Calculations on tetragonal Ba2HFI2 in P-4m2, #115 with LDA (remark: doubtful: it includes the strain energy of another functional's geometry) yield a formation energy of -2.3 eV/atom.
Calculations on orthorhombic Y2Cu2Ga in Cmmm, #65 with HSE06 yield a formation energy of -0.4 eV/atom.
With DD-RSH-CAM, we obtain for tetragonal ZnInAlS4 in I-4, #82 a computed smallest direct gap of 3.933 eV.
With r2SCAN, we obtain for tetragonal PdNi2Ga in P4/mmm, #123 a formation energy of -0.3 eV/atom.